With rev-vdW-DF2, we obtain for the step P(CH3)2* → PCH3* + CH3* on the θ phase of CuAl2, (101) facet, Al/Cu-terminated (remark: the surface itself rearranges) a P-C distance in the transition state (breaking bond) of 2.45 Å, a magnitude of the transition state's imaginary frequency (rigid slab) of 248 cm-1, a net Bader charge on the adsorbate in the transition state of -0.97 e and a zero-point correction to the forward barrier of -0.06 eV.